Calculated properties

r2SCAN gives monoclinic C6Ta5Ti (C2/m) a net magnetic moment μ of 0.00 μ_B/atom.